tetragonal BaMg2Si3Zn2 (No. 115), Y_Ba, on 1 of 4 sublattice sites by r2SCAN meta-GGA -> density of states within about 0.4 eV of the Fermi level 0.155 states/eV per atom
orthorhombic CrNbSe4 (No. 31) by WC -> density of states within about 0.4 eV of the Fermi level 0.441 states/eV per atom, spin polarisation near the Fermi level 8.86 %, largest spin moment on one atom 2.352 μB
orthorhombic AlGaIn2SeTe3 (No. 71) by r2SCAN meta-GGA -> density of states within about 0.4 eV of the Fermi level 0.362 states/eV per atom
hexagonal CuNa2S4Ti (No. 187), V_Cu[0], supercell of 32 atoms by PW91 -> density of states within about 0.4 eV of the Fermi level 0.611 states/eV per atom